Simulation summary

HSE06 predicts that a sodium–nitrogen defect pair (Na_Zn–N_O) in zincite (ZnO) (charge +2, spin 1, about C1 symmetry, nucleus: Zn with 3 O at 1.92 to 1.94 Å and 1 N at 2.10 Å, 2.1 Å from the atom with the most spin) (remark: the isotropic part lacks core polarization) has an isotropic ⁶⁷Zn hyperfine coupling a of 4.64 MHz and an axial ⁶⁷Zn hyperfine coupling b (A∥ = a + 2b) of 3.55 MHz.